DFT results

RPBE//r2SCAN+rVV10 predicts that the reaction In (second layer) + Si (top layer) → In (top layer) + Si (second layer) (direct exchange between the top two layers; the two bonded atoms swap places directly, with no adatom or vacancy to help) on bare Si(001)-2×1 surface (periodic surface cell, 2.36 nm²) (remark: not checked against measurements; the surface rearranged as it relaxed) has a barrier height of 0.71 eV and an energy barrier of the reverse step of 1.37 eV. RPBE gives a 6-atom Ni cluster on the bare ZrN(100) surface (lowest-energy structure found, unreacted with the surface) (remark: the same calculation in r2SCAN+rVV10 missed its lab check; a much lower form may have been missed; the program warned about an electronic state; a cluster changed between flat and heaped in this method; the flat form isn't level) an average adatom–adatom binding energy per atom of the cluster, isolated-adatom reference (positive = attractive) of 0.70 eV, a dissociation energy for loss of one atom as an isolated adatom of 0.84 eV, an energy per atom relative to the bulk metal of 0.69 eV, a cluster binding energy per atom with respect to atoms in vacuum (> 0 if bound) of 3.45 eV, a reaction energy for dissociation into adsorbed fragments of 4 and 2 atoms of 1.12 eV and a reaction energy for dissociation into adsorbed fragments of 3 and 3 atoms of 1.63 eV. B2GP-PLYP-D3(BJ)//ωB97X-D3(BJ) predicts that gaseous Mo(NtBu)F2⁻ (doublet, anion of: (tert-butylimido)difluoromolybdenum) has an electronic energy of the S = 3/2 state relative to the S = 1/2 state of 0.46 eV. rev-vdW-DF2 gives the reaction Ta(N(CH3)2)5(NH3)* → Ta(N(CH3)2)5* + NH3* on N-terminated ε-TaN(10-11) (remark: this method missed its lab check) a transition-state energy relative to the adsorbed reactant of 0.06 eV.